DFT results

Rb₂TeBr₃Cl₃ (space group Fmm2) by LDA → hole conductivity effective mass (directional harmonic mean) 1.121 m₀, maximum phonon frequency at Γ (simulation cell) 270.0 cm⁻¹
scandium chloride (space group R3̄), isolated sheet, 1 layer by PBE+D3(BJ) (remark: doubtful) → hole conductivity effective mass (directional harmonic mean) 0.858 m₀